Compound & Space group & System & Theory & Remark & Result \\
\hline
amorphous ZrO2 on an amorphous Al2O3 substrate & - & Zr atom (bonded to 6 O at 2.04 to 2.16 Å; 2.4 Å from the defect's centre; 2.8 Å into the amorphous ZrO2 from the interface) at an O vacancy (charge +2; 1.9 Å into the amorphous ZrO2 from the interface) in a stack & PBEsol ΔSCF on HSE06 geometries & atoms' shifts narrowly missed their lab check; one small model of the interface; includes a wider rearrangement of the stack; atoms move off their sites; the defect has rebonded away from its first site & EB − ⟨EB⟩ for Zr 3d (average taken inside the amorphous ZrO2 without the defect) 0.52 eV; initial-state component of the Zr 3d binding-energy shift, referenced to the average peak position inside the pristine a-ZrO2 0.46 eV; total minus initial-state Zr 3d BE shift, both measured from the mean line inside the amorphous ZrO2 with the defect absent 0.06 eV \\
wurtzite AlN & P63mc & Ge on Al's site next to Zr on Al's site, charge 0, atom: Zr with 4 N at 2.01 to 2.14 Å, part of the defect & PBEsol ΔSCF on r2SCAN geometries & such values missed their lab check, which had only other elements & Zr 3d binding energy minus that of zirconium substituting for aluminum in charge state +1 -0.95 eV \\